{"compound": "tetragonal Ta7Pt", "space_group": "I4/mmm, tetragonal", "system": "-1.5% uniaxial deformation along [100]", "method": "WC", "density of states within about 0.2 eV of the Fermi level [states/eV per atom]": 0.706}
{"compound": "rhombohedral Fe2Ni2Al", "space_group": "R-3m, rhombohedral", "method": "HSE06", "density of states within about 0.2 eV of the Fermi level [states/eV per atom]": 0.352, "spin polarisation near the Fermi level [%]": -27.24, "largest spin moment on one atom [μB]": 3.208}
{"compound": "B19 WIr", "system": "(001) in-plane biaxial strain of -0.8%", "method": "TM", "density of states within about 0.2 eV of the Fermi level [states/eV per atom]": 0.619, "mean Fermi velocity [10⁵ m/s]": 5.755, "energy relative to the unstrained cell [meV/atom]": 4.828, "mean in-plane stress, positive in tension [GPa]": -6.287}
{"compound": "tetragonal Rb2CrF4", "space_group": "I4/mmm, tetragonal", "method": "PBEsol", "density of states within about 0.2 eV of the Fermi level [states/eV per atom]": 0.145, "spin polarisation near the Fermi level [%]": 100, "shear modulus (Hill average) [GPa]": 16.32, "Young's modulus (Hill average) [GPa]": 43.32, "elastic constant C11 [GPa]": 66.28, "elastic constant C12 [GPa]": 29.20}
{"compound": "orthorhombic NbVFe", "space_group": "Imma, orthorhombic", "system": "(010) plane strained biaxially by +2.4%, remaining dimensions unchanged", "method": "MS0", "density of states within about 0.2 eV of the Fermi level [states/eV per atom]": 0.927, "spin polarisation near the Fermi level [%]": 5.30, "largest spin moment on one atom [μB]": 1.184}
{"compound": "Sc2Mn3Ir", "space_group": "R-3m", "method": "HSE06", "remark": "doubtful: it relaxed to a cell whose proportions differ from the given one's by over 8%", "density of states within about 0.2 eV of the Fermi level [states/eV per atom]": 0.722, "spin polarisation near the Fermi level [%]": -40.83, "elastic constant C11 [GPa]": 53.25, "elastic constant C12 [GPa]": 90.04, "elastic constant C13 [GPa]": 77.13, "elastic constant C33 [GPa]": 94.55}
{"compound": "orthorhombic ScAlSn", "space_group": "Cmcm, orthorhombic", "method": "PBEsol", "density of states within about 0.2 eV of the Fermi level [states/eV per atom]": 0.423, "shear modulus (Hill average) [GPa]": 30.19, "Young's modulus (Hill average) [GPa]": 80.04, "Drude plasma energy (mean over directions) [eV]": 3.999, "resistivity times mean free path, ρλ (mean over directions) [10⁻¹⁶ Ω m²]": 17.88, "Poisson's ratio (Hill average)": 0.326}
{"compound": "rhombohedral Sr2FeAgO6", "space_group": "R-3, rhombohedral", "method": "AM05", "density of states within about 0.2 eV of the Fermi level [states/eV per atom]": 0.388, "spin polarisation near the Fermi level [%]": -15.47, "largest spin moment on one atom [μB]": 2.466}
{"compound": "hexagonal ZnAu2Al", "space_group": "P6_3/mmc, hexagonal", "method": "HISS+SOC", "density of states within about 0.2 eV of the Fermi level [states/eV per atom]": 0.170}
{"compound": "TiS", "space_group": "P63/mmc", "system": "-1.6% biaxial strain in the (10-10) plane", "method": "r2SCAN+rVV10", "remark": "doubtful: the average over energy may be far from the value at the Fermi level itself, and can even change the other way", "density of states within about 0.2 eV of the Fermi level [states/eV per atom]": 0.595}
{"compound": "hexagonal ZnNi2Cu3", "space_group": "P6/mmm, hexagonal", "method": "r2SCAN+rVV10", "density of states within about 0.2 eV of the Fermi level [states/eV per atom]": 0.465}
{"compound": "orthorhombic Pb3C2Ge", "space_group": "Imm2, orthorhombic", "method": "LDA", "density of states within about 0.2 eV of the Fermi level [states/eV per atom]": 0.103}
{"compound": "orthorhombic HfZr2MoN4", "space_group": "Pmmm, orthorhombic", "method": "LDA", "density of states within about 0.2 eV of the Fermi level [states/eV per atom]": 0.384}
{"compound": "orthorhombic InGa3PBi3", "space_group": "Amm2, orthorhombic", "method": "r2SCAN", "density of states within about 0.2 eV of the Fermi level [states/eV per atom]": 0.170}
{"compound": "rhombohedral Ti2CSb", "space_group": "R-3m, rhombohedral", "method": "PBEsol", "density of states within about 0.2 eV of the Fermi level [states/eV per atom]": 0.831, "mean Fermi velocity [10⁵ m/s]": 3.894, "shear modulus (Hill average) [GPa]": 42.49, "Young's modulus (Hill average) [GPa]": 115.8, "elastic constant C11 [GPa]": 217.2, "elastic constant C12 [GPa]": 127.0}
{"compound": "trigonal Ni3Co2Cu", "space_group": "P-3m1, trigonal", "system": "at the lattice parameters of Ti3Co2Cu", "method": "r2SCAN+rVV10", "density of states within about 0.2 eV of the Fermi level [states/eV per atom]": 1.300, "spin polarisation near the Fermi level [%]": -73.31, "largest spin moment on one atom [μB]": 2.202}